Formula & Space group & System & Theory & Remark & Result \\
\hline
Sr$_{3}$MgSi$_{2}$O$_{8}$ & C2/c & - & DFT-r2SCAN & - & rms vibrational amplitude of Sr in the a direction at 298 K 0.105 Å; square root of the b-axis mean-square displacement of Sr at 298 K 0.084 Å; rms thermal displacement of Sr atoms parallel to c at 298 K 0.082 Å; rms vibrational amplitude of Mg in the a direction at 298 K 0.069 Å; square root of the b-axis mean-square displacement of Mg at 298 K 0.073 Å; rms thermal displacement of Mg atoms parallel to c at 298 K 0.078 Å \\
CdZnS2 & P-4m2 & - & DFT-r2SCAN & - & max. polar LO freq. 320 1/cm \\
Ba$_{2}$WS$_{5}$ & I4mm & at 300 K & r2SCAN+rVV10 & - & lattice thermal conductivity (κ$_{l}$) along [100] 1.1 W/m-K; b-direction phonon thermal conductivity k$_{ph}$ 1.1 W/m-K; κ$_{L}$ along c 0.96 W/m-K \\
Nb$_{2}$O$_{5}$ & P2$_{1}$/m & electron transport & r2SCAN with spin–orbit coupling & - & maximum power factor divided by relaxation time at room temperature 14 ×10¹⁰ W/(m K² s); maximum power factor divided by relaxation time at 600 K 30 ×10¹⁰ W/(m K² s); maximum power factor divided by relaxation time at 900 K 44 ×10¹⁰ W/(m K² s) \\
B$_{2}$S$_{3}$ & P2$_{1}$/c & - & r2SCAN and r2SCAN+rVV10 & - & max. polar LO freq. 1045 1/cm \\
BaY2O4 & Cmcm & - & DFT-r2SCAN & - & one-dimensional rms displacement of Ba atoms at 0 K 0.036 Å; one-dimensional rms displacement of Y atoms at 0 K 0.035 Å; one-dimensional rms displacement of O atoms at 0 K 0.058 Å \\
cubic Cr$_{3}$B$_{7}$O$_{13}$Cl & - & at 300 K & r2SCAN+U & - & phonon thermal conductivity 2.2 W/m-K; isotopically pure lattice thermal conductivity 2.2 W/m-K; κ$_{L}$ at 100 nm grain size 2.1 W/m-K; lattice thermal diffusivity 0.91 mm²/s; ρc_v 2.43 MJ/(m³ K); specific-heat-weighted anharmonic phonon linewidth in percent of frequency 5.7 \\
chalcopyrite ZnSnAs$_{2}$ & - & - & r2SCAN+rVV10 & - & percent change in lattice parameter a per 1% change in volume 0.34; per cent change in c-axis length for a unit-cell volume change of 1 per cent 0.32 \\
Li$_{2}$CaSiO$_{4}$ & I$\bar{4}$2m & electron transport & r2SCAN with spin–orbit coupling & - & maximum power factor divided by relaxation time at room temperature 2.9 ×10¹⁰ W/(m K² s); maximum power factor divided by relaxation time at 600 K 8.0 ×10¹⁰ W/(m K² s); maximum power factor divided by relaxation time at 900 K 18 ×10¹⁰ W/(m K² s) \\
Ba2Ca2Bi2Se & I4/mmm & electrons & r2SCAN with spin–orbit coupling & The undoped crystal's own electrons and holes change the coefficient by 10 μV/K or more up to 10¹⁸ per cm³ at 600 K and up to 10¹⁹ at 900 K, and the second set's often at heavier doping and lower temperature too. Those values hang on the gap, and on giving electrons and holes the same relaxation time. r2SCAN usually makes a gap too narrow. HSE06 gives these bands a gap of 0.45 eV & S at carrier concentration 1e+18 cm⁻³ and T = 900 K -14 uV/K; S at carrier concentration 1e+19 cm⁻³ and T = 900 K -175 uV/K; S at carrier concentration 1e+20 cm⁻³ and T = 900 K -151 uV/K; S at carrier concentration 1e+21 cm⁻³ and T = 900 K -80 uV/K \\
CdGa4As4Se & R3m & - & DFT-r2SCAN & signs depend on the cell's orientation & electro-optic tensor element r$_{33}$ -3.42 pm/V; electro-optic tensor element r$_{22}$ 2.43 pm/V; electro-optic tensor element r$_{51}$ 2.02 pm/V; electro-optic tensor element r$_{13}$ 1.93 pm/V \\
Zn$_{2}$InPN$_{4}$ & Pmn2$_{1}$ & at 300 K & DFT-r2SCAN & - & lattice thermal conductivity (κ$_{l}$) along [100] 31 W/m-K; b-direction phonon thermal conductivity k$_{ph}$ 24 W/m-K; κ$_{L}$ along c 31 W/m-K \\